Bi2Te3, sheet, +0.75% biaxial strain in its plane by HSE06+D4 => ionization potential 5.86 eV
MoSe2 (molybdenum diselenide), 2D form, biaxial in-plane strain ε = +2% by PBE0@PBE => ionization potential 5.94 eV
WSSe, 2D form, biaxial in-plane strain ε = +0.8% by DFT (r2SCAN) (remark: doubtful) => ionization potential 5.92 eV
MoTe2 (molybdenum ditelluride), 2D form by PW91 => ionization potential 4.95 eV
ZnMgPI, 2D form by TPSS (remark: doubtful) => ionization potential 3.07 eV
WMoS2Se2, sheet, +0.8% uniaxial strain along a shortest lattice vector by DFT (r2SCAN) => ionization potential 5.73 eV
Ge2SbAlS5, sheet, +0.8% biaxial strain in its plane by RPBE (remark: doubtful) => ionization potential 4.78 eV
ZrSe2 (zirconium diselenide), 2D form by DFT-PBEsol => ionization potential 5.53 eV
CdPSe3, 2D form, biaxial in-plane strain ε = +4% by DFT (LDA) => ionization potential 5.94 eV
SnZrS4, 2D form, lattice parameters set to ZrSnSe4 values by hybrid DFT (HSE06) => ionization potential 7.30 eV
ZnSn3O4, sheet by DFT (r2SCAN) (remark: doubtful) => ionization potential 5.63 eV
ordered Ge0.5Sn0.5Se2, 2D form by DFT (LDA) => ionization potential 5.87 eV
MoTiWS6, 2D form, uniaxial ΔL/L_0 = +1% along the in-plane direction orthogonal to a shortest lattice vector by optB86b-vdW => ionization potential 6.26 eV
InSbSeTe2, 2D form, biaxial in-plane strain ε = +1.5% by HSE06@PBE (remark: doubtful) => ionization potential 5.81 eV
PbBr2 (lead bromide), 2D form by HSEsol => ionization potential 7.77 eV
AsSbSeTe2, sheet by DFT-PBE => ionization potential 4.95 eV